Calculated properties

(1 0 0) BaZrGe2 surface [Pmn21], d_slab = 3.9 Å by DFT (PBE) => E_vac − E_VBM 2.71 eV
ordered Au2PbP1.5Sb0.5 [Cm] by DFT (PBEsol) => lattice parameter along the a axis 11.61 Å, cell parameter along the b axis 3.373 Å, c lattice constant 11.64 Å, density ρ 10.33 g/cm^3, mean nearest-neighbor separation 2.431 Å, lattice angle β of the conventional cell 92.32 deg
In3Ga3As2Sb4 [Cm] by MACE-MPA-0+D3(BJ) (machine-learned potential) => arithmetic mean of the Voigt and Reuss shear moduli 21.23 GPa, E_Hill 55.89 GPa
TaW [C2/m] by MACE-MPA-0 (machine-learned potential) => average volume per atom 17.1 Å3/atom
ordered TiSi0.5Ge0.5 [P-6m2] by DFT (r2SCAN) => average vF 3.817 10⁵ m/s
InN, slab model of the (110) surface, ≈11 Å thick, In → B substitution at the outermost In sites by PBE0@PBE => calculated Eg 1.38 eV
RuNiSi2 [P4/mmm] by DFT (PBEsol) => elastic stiffness coefficient c13 182.9 GPa, elastic stiffness coefficient c33 363.8 GPa, elastic stiffness coefficient c44 87.67 GPa, isotropic Poisson ratio (VRH) 0.348, polycrystalline longitudinal elastic wave velocity vl 6.726 km/s, transverse sound velocity vt of the polycrystalline aggregate 3.251 km/s
MgAl3B8 [Pmmm], neutral V_Al (site 2 of 2), vs. pure elements, 48 atoms/cell by DFT (PBE) (remark: doubtful: it includes the strain energy of another functional's geometry) => formation energy E_f 0.69 eV
(11-20) RuPt surface [P-6m2], d_slab = 9.6 Å by r2SCAN+rVV10 (remark: doubtful) => electronic density of states near the Fermi level (within about 0.2 eV) 1.435 states/eV per atom
YbTlSSe [R3m] by DFT (PBEsol) => electronic density of states near the Fermi level (within about 0.4 eV) 1.316 states/eV per atom
ordered SnPtSe1.5S2.5, two-dimensional crystal by HSEsol (remark: doubtful) => E_vac − E_VBM 6.24 eV
ordered Sn0.25Ge0.75Se0.5S0.5 [Pm] by rev-vdW-DF2 => lattice parameter along the a axis 4.323 Å, cell parameter along the b axis 3.874 Å, c lattice constant 10.99 Å, density ρ 5.040 g/cm^3, mean nearest-neighbor separation 2.510 Å, average distance between Se and its 3 nearest neighbours 2.649 Å
(11-20) 2H-ZnSe surface, d_slab = 8.1 Å by DFT (PBE) => E_vac − E_VBM 5.86 eV; vs experiment: ZnSe (F-43m): ionisation energy 6.82 eV (vacuum-cleaved surface)
TaAs [I41md] by MACE-MPA-0+D3(BJ) (machine-learned potential) => formation energy from the elements -0.56 eV per atom
ordered Ba0.5Ca0.5Hf0.75Ti0.25O3 [P-4] by DFT (LDA) => mh* (harmonic average over directions) 1.214 m₀, ΔH_mix relative to BaCaTi2O6 (I-42m) and BaCaHf2O6 (I-42m) 6.950 meV per atom
rutile MgF2, neutral V_F, calculated in a cell of 24 atoms by PBEsol+D3(BJ) (remark: doubtful) => total spin moment per cell 1 μ_B, highest spin moment of any atom 0.038 μ_B